Relaxed structures from a DFT study of Zr substituting for Hf at the (100) twin boundary in monoclinic HfO2

They can include metastable forms and reference structures, such as a clean host or a free molecule. Learned potentials proposed many of the starting structures, and made any amorphous part.

A periodic cell (Hf95O192Zr), relaxed in r2SCAN:
288
Lattice="10.3634 5.2949 0 0 10.5898 0 0 0 30.2967" pbc="T T T"
O 1.309 1.305 0.271
O 1.278 3.952 0.271
O 6.46 3.952 0.271
O 1.309 6.6 0.271
O 6.491 6.6 0.271
O 1.278 9.247 0.271
O 6.46 9.247 0.271
O 6.491 11.895 0.271
Hf 2.802 2.656 1.133
Hf 4.966 5.304 1.133
Hf 10.148 5.303 1.133
Hf 2.802 7.951 1.133
Hf 7.984 7.951 1.133
Hf 4.966 10.599 1.133
Hf 10.148 10.598 1.133
Hf 7.984 13.246 1.133
O 3.464 4.373 2.187
O 4.304 7.021 2.187
O 9.486 7.021 2.187
O 3.464 9.668 2.187
O 8.646 9.668 2.187
O 4.304 12.315 2.187
O 9.486 12.315 2.187
O 8.646 14.963 2.187
O 1.722 2.613 2.877
O 0.865 5.261 2.877
O 6.047 5.261 2.877
O 1.722 7.908 2.877
O 6.903 7.908 2.877
O 0.865 10.556 2.877
O 6.047 10.556 2.877
O 6.903 13.203 2.877
Hf 0.215 1.717 3.924
Hf 2.372 4.364 3.924
Hf 7.553 4.364 3.924
Hf 0.215 7.012 3.924
Hf 5.396 7.012 3.924
Hf 2.372 9.659 3.924
Hf 7.553 9.659 3.924
Hf 5.397 12.307 3.924
O 3.924 3.002 4.792
O 3.845 5.649 4.792
O 9.026 5.65 4.791
O 3.924 8.296 4.792
O 9.105 8.297 4.792
O 3.845 10.944 4.793
O 9.027 10.944 4.792
O 9.105 13.591 4.792
O 1.254 3.143 5.313
O 1.332 5.79 5.313
O 6.514 5.79 5.313
O 1.254 8.437 5.312
O 6.436 8.438 5.313
O 1.332 11.085 5.312
O 6.514 11.085 5.313
O 6.436 13.733 5.313
Hf 2.806 1.78 6.182
Hf 4.962 4.428 6.182
Hf 2.806 7.075 6.181
Hf 7.987 7.076 6.181
Hf 4.962 9.723 6.182
Hf 10.144 9.723 6.181
Hf 7.988 12.371 6.182
Hf 10.144 15.018 6.18
O 3.451 3.535 7.222
O 4.316 6.181 7.223
O 9.497 6.181 7.222
O 3.452 8.828 7.222
O 8.634 8.829 7.224
O 4.317 11.476 7.223
O 9.498 11.477 7.223
O 8.633 14.124 7.223
O 1.726 1.767 7.926
O 0.861 4.417 7.926
O 6.042 4.415 7.927
O 1.725 7.063 7.926
O 6.906 7.063 7.926
O 0.862 9.711 7.922
O 6.045 9.711 7.925
O 6.908 12.358 7.927
Hf 0.213 0.875 8.965
Hf 2.371 3.523 8.968
Hf 0.215 6.169 8.969
Hf 5.396 6.169 8.968
Hf 2.37 8.815 8.966
Hf 7.554 8.816 8.968
Hf 5.399 11.463 8.968
Hf 7.553 14.111 8.969
O 3.929 2.167 9.833
O 3.844 4.809 9.838
O 9.025 4.806 9.838
O 3.923 7.453 9.838
O 9.101 7.453 9.837
O 3.851 10.095 9.832
O 9.027 10.102 9.837
O 9.105 12.749 9.838
O 1.245 2.307 10.348
O 1.324 10.237 10.349
O 1.333 4.949 10.358
O 6.514 4.948 10.358
O 1.254 7.594 10.358
O 6.436 7.594 10.358
O 6.516 10.242 10.358
O 6.438 12.889 10.36
Hf 4.964 3.587 11.226
Hf 2.806 6.233 11.226
Hf 7.988 6.231 11.227
Hf 4.967 8.877 11.227
Hf 10.143 8.881 11.226
Zr 2.807 11.521 11.229
Hf 7.987 11.528 11.227
Hf 10.144 14.174 11.226
O 3.461 2.697 12.281
O 4.314 5.339 12.274
O 9.495 5.335 12.275
O 3.456 7.986 12.274
O 8.64 7.981 12.275
O 4.323 10.628 12.277
O 9.494 10.631 12.275
O 8.639 13.277 12.275
O 1.711 0.933 12.973
O 0.875 3.578 12.963
O 6.058 3.578 12.963
O 1.714 6.225 12.964
O 6.897 6.223 12.965
O 0.876 8.874 12.963
O 6.059 8.869 12.966
O 6.897 11.518 12.966
Hf 2.376 2.648 14.021
Hf 0.212 5.293 14.018
Hf 5.394 5.293 14.018
Hf 2.376 7.941 14.018
Hf 7.559 7.939 14.019
Hf 0.209 10.586 14.022
Hf 5.398 10.586 14.024
Hf 7.557 13.235 14.019
O 3.87 3.998 14.883
O 3.9 6.645 14.881
O 9.082 6.643 14.882
O 3.87 9.292 14.881
O 9.052 9.291 14.882
O 3.901 11.939 14.881
O 9.082 11.938 14.882
O 9.051 14.585 14.882
O 1.309 1.349 15.425
O 1.279 3.997 15.42
O 6.461 3.996 15.421
O 1.31 6.644 15.42
O 6.491 6.643 15.421
O 1.278 9.291 15.42
O 6.462 9.29 15.422
O 6.492 11.938 15.422
Hf 4.967 2.646 16.283
Hf 2.803 5.293 16.283
Hf 7.984 5.292 16.284
Hf 4.967 7.94 16.283
Hf 10.149 7.94 16.284
Hf 2.803 10.588 16.283
Hf 7.986 10.587 16.284
Hf 10.149 13.234 16.283
O 3.464 3.576 17.337
O 4.305 6.223 17.337
O 9.486 6.223 17.338
O 3.465 8.87 17.337
O 8.647 8.871 17.338
O 4.305 11.518 17.337
O 9.488 11.518 17.338
O 8.646 14.165 17.337
O 0.865 2.688 18.028
O 1.722 5.336 18.027
O 6.904 5.335 18.027
O 0.866 7.983 18.027
O 6.048 7.983 18.027
O 1.722 10.63 18.027
O 6.904 10.63 18.027
O 6.047 13.278 18.027
Hf 0.216 0.937 19.074
Hf 2.372 3.585 19.074
Hf 0.216 6.232 19.075
Hf 5.397 6.232 19.075
Hf 2.373 8.88 19.074
Hf 7.554 8.879 19.074
Hf 5.397 11.527 19.074
Hf 7.554 14.174 19.074
O 3.845 2.299 19.942
O 3.924 4.947 19.942
O 9.106 4.947 19.942
O 3.845 7.594 19.942
O 9.027 7.594 19.942
O 3.924 10.242 19.942
O 9.106 10.242 19.942
O 9.027 12.889 19.942
O 1.333 2.159 20.463
O 1.255 4.806 20.463
O 6.436 4.806 20.463
O 1.333 7.454 20.463
O 6.515 7.454 20.463
O 1.255 10.101 20.463
O 6.436 10.101 20.463
O 6.515 12.749 20.463
Hf 4.963 3.521 21.331
Hf 2.807 6.168 21.331
Hf 7.989 6.168 21.331
Hf 4.963 8.816 21.331
Hf 10.144 8.816 21.331
Hf 2.807 11.463 21.331
Hf 7.989 11.463 21.331
Hf 10.145 14.111 21.331
O 3.452 4.414 22.372
O 8.633 4.414 22.373
O 4.318 7.062 22.372
O 9.499 7.061 22.373
O 3.452 9.709 22.372
O 8.633 9.709 22.373
O 4.318 12.356 22.372
O 9.5 12.356 22.372
O 1.727 0.887 23.077
O 0.861 3.534 23.077
O 6.043 3.534 23.077
O 1.727 6.182 23.077
O 6.909 6.182 23.077
O 0.861 8.829 23.077
O 6.043 8.829 23.077
O 6.909 11.477 23.077
Hf 0.216 1.78 24.118
Hf 2.372 4.428 24.118
Hf 7.553 4.427 24.118
Hf 0.216 7.075 24.118
Hf 5.398 7.075 24.118
Hf 2.372 9.723 24.118
Hf 7.553 9.723 24.118
Hf 5.397 12.37 24.118
O 3.845 3.142 24.986
O 3.924 5.79 24.986
O 9.105 5.79 24.986
O 3.845 8.437 24.986
O 9.027 8.437 24.986
O 3.924 11.084 24.986
O 9.105 11.084 24.986
O 9.027 13.732 24.986
O 1.333 3.001 25.507
O 1.254 5.649 25.507
O 6.436 5.649 25.507
O 1.333 8.296 25.507
O 6.515 8.296 25.507
O 1.254 10.944 25.507
O 6.436 10.944 25.507
O 6.515 13.591 25.507
Hf 2.806 1.716 26.375
Hf 4.963 4.364 26.375
Hf 2.806 7.011 26.375
Hf 7.988 7.011 26.375
Hf 4.963 9.659 26.375
Hf 10.145 9.659 26.375
Hf 7.988 12.306 26.375
Hf 10.145 14.954 26.375
O 4.312 2.613 27.422
O 3.456 5.261 27.422
O 8.638 5.261 27.422
O 4.312 7.908 27.422
O 9.494 7.908 27.422
O 3.456 10.556 27.422
O 8.638 10.556 27.422
O 9.494 13.203 27.422
O 1.713 1.725 28.112
O 0.874 4.372 28.112
O 6.055 4.372 28.112
O 1.713 7.02 28.111
O 6.895 7.02 28.112
O 0.874 9.667 28.112
O 6.055 9.667 28.112
O 6.895 12.315 28.112
Hf 0.211 2.656 29.166
Hf 2.376 5.303 29.166
Hf 7.557 5.303 29.166
Hf 0.211 7.951 29.166
Hf 5.393 7.951 29.166
Hf 2.376 10.598 29.166
Hf 7.557 10.598 29.166
Hf 5.393 13.246 29.166
O 3.869 3.952 30.028
O 3.9 6.6 30.028
O 9.081 6.6 30.028
O 3.869 9.247 30.028
O 9.051 9.247 30.028
O 3.9 11.895 30.028
O 9.081 11.895 30.028
O 9.051 14.542 30.028

A periodic cell (Hf95O192Zr), relaxed in r2SCAN:
288
Lattice="10.3634 5.2949 0 0 10.5898 0 0 0 30.2967" pbc="T T T"
O -0.001 1.272 0.759
O 5.15 3.92 0.759
O -0.001 6.567 0.759
O 5.181 6.567 0.759
O 5.15 9.214 0.759
O 10.331 9.214 0.759
O 5.181 11.862 0.759
O 10.331 14.509 0.759
O 2.559 3.92 1.298
O 2.59 6.567 1.298
O 7.772 6.567 1.298
O 2.559 9.214 1.298
O 7.741 9.214 1.298
O 2.59 11.862 1.298
O 7.772 11.862 1.298
O 7.741 14.509 1.298
Hf 4.083 2.623 2.16
Hf 1.066 5.271 2.16
Hf 6.247 5.271 2.16
Hf 4.083 7.918 2.16
Hf 9.265 7.918 2.16
Hf 1.066 10.566 2.16
Hf 6.247 10.566 2.16
Hf 9.265 13.213 2.16
O 0.403 1.692 3.215
O 4.745 4.34 3.215
O 0.403 6.987 3.215
O 5.585 6.987 3.215
O 4.746 9.635 3.215
O 9.927 9.635 3.215
O 5.585 12.282 3.215
O 9.927 14.93 3.215
O 3.003 2.581 3.904
O 2.147 5.228 3.904
O 7.328 5.228 3.904
O 3.002 7.875 3.904
O 8.184 7.875 3.904
O 2.147 10.523 3.904
O 7.328 10.523 3.904
O 8.184 13.17 3.904
Hf 1.496 1.684 4.951
Hf 3.653 4.331 4.951
Hf 1.496 6.979 4.951
Hf 6.678 6.979 4.951
Hf 3.653 9.626 4.951
Hf 8.835 9.626 4.951
Hf 6.678 12.274 4.951
Hf 8.835 14.921 4.951
O 0.023 2.969 5.819
O 5.205 2.969 5.819
O 5.126 5.616 5.819
O 10.308 5.616 5.819
O 0.023 8.264 5.819
O 5.205 8.264 5.819
O 5.126 10.911 5.819
O 10.308 10.911 5.819
O 2.535 3.11 6.34
O 2.614 5.757 6.34
O 7.796 5.757 6.34
O 2.535 8.405 6.34
O 7.717 8.404 6.34
O 2.614 11.052 6.34
O 7.795 11.052 6.34
O 7.717 13.699 6.34
Hf 1.062 4.395 7.208
Hf 6.243 4.395 7.208
Hf 4.088 7.043 7.209
Hf 9.27 7.043 7.208
Hf 1.062 9.69 7.208
Hf 6.243 9.69 7.208
Hf 4.087 12.338 7.208
Hf 9.269 12.338 7.209
O 0.417 0.854 8.25
O 4.733 3.502 8.249
O 0.417 6.15 8.249
O 5.599 6.15 8.249
O 4.732 8.797 8.25
O 9.914 8.797 8.249
O 5.598 11.445 8.249
O 9.914 14.092 8.25
O 3.008 1.734 8.953
O 2.142 4.382 8.954
O 7.324 4.382 8.953
O 3.008 7.029 8.955
O 8.19 7.029 8.953
O 2.142 9.677 8.954
O 7.323 9.677 8.954
O 8.19 12.324 8.954
Hf 1.497 0.84 9.995
Hf 3.653 3.488 9.995
Hf 1.496 6.135 9.995
Hf 6.68 6.136 9.995
Hf 3.653 8.784 9.995
Hf 8.834 8.784 9.994
Hf 6.677 11.431 9.994
Hf 8.835 14.079 9.995
O 0.023 2.126 10.863
O 5.127 4.775 10.863
O 0.023 7.422 10.864
O 5.206 7.423 10.862
O 5.126 10.07 10.864
O 10.307 10.069 10.858
O 5.205 12.717 10.864
O 10.308 15.364 10.864
O 2.535 2.266 11.383
O 2.615 4.915 11.384
O 7.796 4.915 11.384
O 2.536 7.562 11.385
O 7.718 7.563 11.384
O 2.614 10.209 11.385
O 7.795 10.211 11.383
O 7.716 12.858 11.384
Hf 4.091 6.201 12.248
Hf 9.265 11.497 12.25
Hf 1.061 3.55 12.25
Hf 6.243 3.553 12.253
Hf 9.269 6.2 12.254
Hf 1.062 8.847 12.254
Hf 6.245 8.849 12.253
Hf 4.087 11.495 12.254
O 4.737 2.656 13.3
O 0.411 5.302 13.29
O 5.596 5.305 13.298
O 4.739 7.955 13.298
O 9.918 7.951 13.3
O 0.413 10.599 13.3
O 5.596 10.601 13.299
O 9.919 13.245 13.301
O 2.156 3.535 13.985
O 3.007 6.193 13.988
O 8.177 6.19 13.991
O 2.152 8.835 13.992
O 7.336 8.839 13.991
O 2.998 11.482 13.992
O 8.179 11.485 13.991
O 7.334 14.133 13.991
Hf 3.657 2.611 15.046
Zr 1.493 5.267 15.042
Hf 6.673 5.261 15.045
Hf 3.661 7.912 15.045
Hf 8.837 7.908 15.046
Hf 1.492 10.556 15.046
Hf 6.674 10.557 15.045
Hf 8.836 13.204 15.046
O -0.001 1.316 15.907
O 5.15 3.965 15.907
O 5.183 6.613 15.906
O 5.149 9.261 15.907
O 10.323 9.254 15.914
O 5.179 11.907 15.908
O 10.352 11.914 15.919
O 10.331 14.556 15.908
O 7.741 3.965 16.447
O 7.772 6.613 16.447
O 2.558 9.262 16.447
O 7.737 9.26 16.448
O 2.588 11.906 16.447
O 7.767 11.907 16.445
O 2.563 3.959 16.45
O 2.597 6.62 16.453
Hf 1.064 2.613 17.31
Hf 4.084 5.261 17.31
Hf 9.264 5.262 17.309
Hf 1.065 7.911 17.312
Hf 6.247 7.909 17.31
Hf 4.082 10.557 17.31
Hf 9.262 10.556 17.313
Hf 6.247 13.204 17.31
O 0.402 0.898 18.364
O 4.746 3.546 18.365
O 0.405 6.191 18.365
O 5.585 6.192 18.364
O 4.744 8.84 18.363
O 9.927 8.841 18.368
O 5.584 11.488 18.364
O 9.927 14.136 18.365
O 2.146 2.656 19.054
O 3.002 5.304 19.054
O 8.183 5.304 19.054
O 2.144 7.953 19.056
O 7.327 7.952 19.054
O 3.002 10.6 19.054
O 8.183 10.6 19.055
O 7.328 13.246 19.053
Hf 1.496 0.906 20.101
Hf 3.652 3.554 20.101
Hf 1.496 6.201 20.102
Hf 6.678 6.201 20.101
Hf 3.653 8.849 20.101
Hf 8.834 8.848 20.103
Hf 6.676 11.497 20.102
Hf 8.834 14.144 20.101
O 0.022 4.916 20.97
O 5.204 4.916 20.969
O 5.125 7.564 20.969
O 10.307 7.563 20.97
O 0.022 10.211 20.97
O 5.204 10.211 20.969
O 5.125 12.859 20.97
O 10.307 12.858 20.97
O 2.613 2.128 21.49
O 2.535 4.775 21.49
O 7.716 4.775 21.49
O 2.613 7.423 21.491
O 7.795 7.423 21.491
O 2.535 10.07 21.49
O 7.716 10.071 21.491
O 7.795 12.718 21.49
Hf 1.061 3.49 22.359
Hf 6.243 3.49 22.359
Hf 4.087 6.137 22.358
Hf 9.269 6.137 22.359
Hf 1.061 8.784 22.358
Hf 6.242 8.785 22.359
Hf 4.087 11.432 22.359
Hf 9.268 11.432 22.359
O 0.416 1.735 23.4
O 4.731 4.383 23.4
O 0.416 7.03 23.4
O 5.598 7.03 23.4
O 4.731 9.678 23.4
O 9.913 9.678 23.4
O 5.598 12.325 23.399
O 9.913 14.972 23.4
O 2.141 3.503 24.104
O 3.007 6.15 24.104
O 8.189 6.15 24.104
O 2.141 8.798 24.104
O 7.322 8.798 24.104
O 3.007 11.445 24.104
O 8.189 11.445 24.104
O 7.322 14.093 24.104
Hf 1.496 1.749 25.145
Hf 3.652 4.396 25.145
Hf 1.496 7.044 25.145
Hf 6.678 7.044 25.145
Hf 3.652 9.691 25.145
Hf 8.834 9.691 25.145
Hf 6.678 12.338 25.145
Hf 8.834 14.986 25.145
O 0.022 0.463 26.013
O 5.126 3.11 26.013
O 0.022 5.758 26.013
O 5.204 5.758 26.013
O 5.126 8.405 26.013
O 10.307 8.405 26.013
O 5.204 11.053 26.013
O 10.307 13.7 26.013
O 2.614 2.97 26.534
O 2.535 5.617 26.534
O 7.716 5.617 26.534
O 2.614 8.264 26.534
O 7.795 8.264 26.534
O 2.535 10.912 26.534
O 7.716 10.912 26.534
O 7.795 13.559 26.534
Hf 1.062 4.332 27.402
Hf 6.244 4.332 27.402
Hf 4.087 6.979 27.402
Hf 9.268 6.979 27.402
Hf 1.062 9.627 27.402
Hf 6.243 9.627 27.402
Hf 4.087 12.274 27.402
Hf 9.268 12.274 27.402
O 0.412 2.58 28.449
O 4.736 5.228 28.449
O 9.918 5.228 28.449
O 0.412 7.875 28.449
O 5.594 7.875 28.449
O 4.736 10.523 28.449
O 9.918 10.523 28.449
O 5.594 13.17 28.449
O 2.995 1.693 29.139
O 2.154 4.341 29.139
O 7.335 4.341 29.139
O 2.995 6.988 29.139
O 8.177 6.988 29.139
O 2.154 9.636 29.139
O 7.335 9.636 29.139
O 8.177 12.283 29.139
Hf 1.492 2.623 30.193
Hf 3.656 5.271 30.194
Hf 8.838 5.271 30.193
Hf 1.492 7.918 30.193
Hf 6.674 7.918 30.193
Hf 3.656 10.566 30.194
Hf 8.838 10.566 30.194
Hf 6.674 13.213 30.193

A slab (Hf95O192Zr), relaxed in r2SCAN:
288
Lattice="10.3634 5.2949 0 0 10.5898 0 0 0 42.43" pbc="T T F"
O 0.944 1.69 6.508
O 1.676 4.322 6.478
O 6.83 4.335 6.503
O 0.978 6.979 6.475
O 6.124 6.984 6.504
O 1.641 9.627 6.505
O 6.837 9.632 6.505
O 6.121 12.276 6.502
Hf 2.236 2.73 7.533
Zr 0.379 5.383 7.468
Hf 5.549 5.391 7.527
Hf 2.235 8.045 7.54
Hf 7.407 8.037 7.532
Hf 0.363 10.685 7.531
Hf 5.548 10.683 7.526
Hf 7.403 13.332 7.53
O 3.951 4.093 8.284
O 3.826 6.74 8.285
O 9.005 6.739 8.285
O 3.945 9.386 8.281
O 9.123 9.38 8.292
O 3.823 12.033 8.287
O 8.995 12.045 8.287
O 9.132 14.684 8.285
O 1.326 1.266 8.968
O 1.273 3.909 8.951
O 6.448 3.914 8.967
O 1.329 6.575 8.951
O 6.508 6.56 8.967
O 1.265 9.214 8.969
O 6.443 9.208 8.966
O 6.502 11.854 8.965
Hf 4.924 2.653 9.732
Hf 2.844 5.3 9.723
Hf 8.033 5.298 9.73
Hf 4.924 7.944 9.732
Hf 10.104 7.951 9.725
Hf 2.849 10.594 9.734
Hf 8.035 10.594 9.724
Hf 10.104 13.237 9.725
O 3.449 3.551 10.764
O 4.319 6.196 10.766
O 9.504 6.201 10.766
O 3.451 8.845 10.766
O 8.635 8.847 10.77
O 4.322 11.494 10.768
O 9.504 11.492 10.766
O 8.634 14.141 10.768
O 0.845 2.677 11.484
O 1.743 5.322 11.481
O 6.928 5.322 11.487
O 0.846 7.969 11.485
O 6.026 7.969 11.487
O 1.747 10.618 11.488
O 6.928 10.617 11.485
O 6.026 13.266 11.487
Hf 0.229 0.918 12.518
Hf 2.361 3.564 12.518
Hf 0.23 6.211 12.518
Hf 5.411 6.21 12.519
Hf 2.36 8.857 12.52
Hf 7.544 8.859 12.519
Hf 5.413 11.505 12.52
Hf 7.544 14.154 12.52
O 3.841 2.276 13.381
O 3.931 4.923 13.381
O 9.113 4.924 13.381
O 3.841 7.571 13.381
O 9.023 7.572 13.382
O 3.932 10.218 13.381
O 9.113 10.219 13.382
O 9.024 12.866 13.382
O 1.333 2.135 13.91
O 1.258 4.782 13.909
O 6.439 4.782 13.912
O 1.333 7.429 13.912
O 6.514 7.429 13.911
O 1.258 10.077 13.912
O 6.44 10.077 13.912
O 6.515 12.724 13.912
Hf 4.961 3.497 14.772
Hf 2.812 6.144 14.773
Hf 7.994 6.145 14.773
Hf 4.961 8.792 14.773
Hf 10.143 8.793 14.772
Hf 2.812 11.439 14.772
Hf 7.994 11.44 14.773
Hf 10.143 14.087 14.773
O 3.453 4.391 15.814
O 4.32 7.038 15.814
O 9.502 7.039 15.814
O 3.453 9.686 15.814
O 8.635 9.686 15.814
O 4.32 12.333 15.814
O 9.502 12.334 15.815
O 8.634 14.981 15.814
O 0.862 3.513 16.518
O 6.043 3.513 16.519
O 1.73 6.16 16.519
O 6.912 6.16 16.519
O 0.861 8.808 16.519
O 6.043 8.808 16.519
O 1.731 11.455 16.518
O 6.912 11.455 16.519
Hf 0.219 1.758 17.56
Hf 2.373 4.406 17.56
Hf 7.554 4.406 17.56
Hf 0.219 7.053 17.56
Hf 5.401 7.053 17.56
Hf 2.373 9.701 17.56
Hf 7.554 9.701 17.56
Hf 5.401 12.348 17.56
O 3.847 3.12 18.428
O 3.926 5.768 18.428
O 9.108 5.768 18.428
O 3.848 8.415 18.428
O 9.029 8.415 18.428
O 3.926 11.063 18.428
O 9.108 11.063 18.428
O 9.029 13.71 18.428
O 1.335 2.98 18.949
O 1.257 5.627 18.949
O 6.439 5.627 18.949
O 1.335 8.275 18.949
O 6.517 8.274 18.949
O 1.257 10.922 18.949
O 6.439 10.922 18.949
O 6.517 13.569 18.949
Hf 2.809 1.695 19.817
Hf 4.965 4.342 19.817
Hf 2.809 6.99 19.817
Hf 7.991 6.99 19.817
Hf 4.965 9.637 19.817
Hf 10.147 9.637 19.817
Hf 7.991 12.285 19.817
Hf 10.147 14.932 19.817
O 4.315 2.592 20.865
O 3.459 5.24 20.865
O 8.641 5.24 20.865
O 4.315 7.887 20.865
O 9.497 7.887 20.865
O 3.459 10.534 20.865
O 8.641 10.534 20.865
O 9.497 13.182 20.865
O 1.716 1.704 21.554
O 0.877 4.351 21.554
O 6.059 4.351 21.554
O 1.716 6.999 21.554
O 6.898 6.999 21.554
O 0.877 9.646 21.554
O 6.058 9.646 21.554
O 6.898 12.294 21.554
Hf 0.215 2.635 22.609
Hf 2.378 5.283 22.609
Hf 7.56 5.283 22.609
Hf 0.215 7.93 22.609
Hf 5.397 7.93 22.609
Hf 2.378 10.578 22.609
Hf 7.56 10.578 22.609
Hf 5.397 13.225 22.609
O 3.872 3.932 23.471
O 3.903 6.579 23.471
O 9.085 6.579 23.471
O 3.872 9.227 23.471
O 9.054 9.227 23.471
O 3.903 11.874 23.471
O 9.085 11.874 23.471
O 9.054 14.522 23.471
O 1.312 1.284 24.01
O 1.281 3.932 24.01
O 6.463 3.932 24.01
O 1.312 6.579 24.01
O 6.494 6.579 24.01
O 1.281 9.227 24.01
O 6.463 9.227 24.01
O 6.494 11.874 24.01
Hf 2.807 2.636 24.872
Hf 4.969 5.283 24.872
Hf 10.15 5.283 24.872
Hf 2.807 7.931 24.872
Hf 7.989 7.931 24.872
Hf 4.969 10.578 24.872
Hf 10.15 10.578 24.872
Hf 7.988 13.226 24.872
O 3.467 4.353 25.927
O 4.309 7 25.927
O 9.491 7 25.927
O 3.467 9.648 25.927
O 8.649 9.648 25.927
O 4.309 12.295 25.927
O 9.491 12.295 25.927
O 8.649 14.943 25.927
O 1.725 2.593 26.616
O 0.869 5.24 26.616
O 6.05 5.24 26.616
O 1.725 7.888 26.616
O 6.907 7.888 26.616
O 0.869 10.535 26.616
O 6.05 10.535 26.616
O 6.907 13.183 26.616
Hf 0.223 1.695 27.664
Hf 2.372 4.343 27.664
Hf 7.553 4.343 27.664
Hf 0.223 6.99 27.664
Hf 5.404 6.99 27.664
Hf 2.372 9.637 27.664
Hf 7.553 9.637 27.664
Hf 5.404 12.285 27.664
O 3.925 2.978 28.528
O 3.851 5.626 28.528
O 9.033 5.626 28.528
O 3.925 8.273 28.528
O 9.107 8.273 28.528
O 3.851 10.921 28.528
O 9.033 10.921 28.528
O 9.107 13.568 28.528
O 1.253 3.121 29.054
O 1.341 5.769 29.054
O 6.523 5.769 29.054
O 1.253 8.416 29.054
O 6.435 8.416 29.054
O 1.341 11.064 29.054
O 6.523 11.064 29.054
O 6.435 13.711 29.054
Hf 2.823 1.76 29.918
Hf 4.953 4.408 29.918
Hf 2.823 7.055 29.918
Hf 8.004 7.055 29.919
Hf 4.953 9.703 29.919
Hf 10.135 9.703 29.918
Hf 8.004 12.35 29.918
Hf 10.135 14.998 29.918
O 3.438 3.519 30.953
O 4.338 6.167 30.953
O 9.52 6.167 30.953
O 3.438 8.814 30.953
O 8.62 8.814 30.953
O 4.338 11.461 30.953
O 9.52 11.462 30.953
O 8.62 14.109 30.953
O 1.732 1.749 31.67
O 0.863 4.396 31.67
O 6.045 4.396 31.67
O 1.732 7.044 31.67
O 6.913 7.044 31.67
O 0.863 9.691 31.67
O 6.045 9.691 31.67
O 6.913 12.338 31.67
Hf 0.261 0.849 32.709
Hf 2.333 3.496 32.709
Hf 0.261 6.144 32.709
Hf 5.443 6.144 32.709
Hf 2.333 8.791 32.709
Hf 7.515 8.791 32.709
Hf 5.443 11.439 32.709
Hf 7.515 14.086 32.709
O 3.917 2.111 33.473
O 3.859 4.758 33.473
O 9.041 4.758 33.473
O 3.917 7.405 33.473
O 9.099 7.405 33.473
O 3.859 10.053 33.473
O 9.041 10.053 33.473
O 9.099 12.7 33.473
O 1.232 2.292 34.152
O 1.362 4.94 34.152
O 6.543 4.939 34.152
O 1.232 7.587 34.152
O 6.414 7.587 34.152
O 1.362 10.234 34.152
O 6.544 10.234 34.152
O 6.414 12.882 34.152
Hf 4.817 3.588 34.912
Hf 2.959 6.235 34.912
Hf 8.141 6.235 34.912
Hf 4.817 8.883 34.912
Hf 9.999 8.883 34.912
Hf 2.959 11.53 34.912
Hf 8.141 11.53 34.912
Hf 9.999 14.178 34.912
O 3.534 2.534 35.935
O 4.242 5.181 35.935
O 9.424 5.181 35.935
O 3.534 7.829 35.935
O 8.715 7.829 35.935
O 4.242 10.476 35.935
O 9.424 10.476 35.935
O 8.715 13.123 35.935
